With r2SCAN, we obtain for the indium tungsten oxide In₂WO₆ [Pnnm] a bulk modulus of 121 GPa.

With r2SCAN, we obtain for intermetallic LaMg₃In₂ [C2/m] a bulk modulus of 46 GPa.

Calculations on intermetallic TaFe₅Pt₆ [Cmmm] with r2SCAN yield a bulk modulus of 224 GPa.

With r2SCAN, we obtain for HoIr2Si2 [P4/nmm] a bulk modulus of 198 GPa.